Computed values

Compound; Symmetry; Case; Theory; Remark; Computed bandgap energy [eV]
AgCuBi intermetallic; I4/mmm; [100] axis strained by +2.4%, remaining dimensions unchanged; TPSS; -; 0.00
Au2B2S2TeSe; C2; -; HSE06; -; 1.04
FeGe2F6; P-1; -; rev-vdW-DF2; -; 0.15
MoPtGa intermetallic; Cmmm; [100] axis strained by +2%, remaining dimensions unchanged; HSE06; doubtful: it relaxed to a cell whose proportions differ from the given one's by over 8%; 0.00
Sn3Hf2S4Se6; P3m1; biaxial ε_∥ = -1.5%, (0001) plane; HSE06+D3(BJ); -; 0.95
TiCaAs2O8; C2/m; using the CaTiP2O8 cell parameters; sX-LDA; -; 4.06
Pb4Sb2S; I4/mmm; -; N12; -; 0.00
Sc3SbSe2Te4; Pm; -; Hartree-Fock; -; 6.16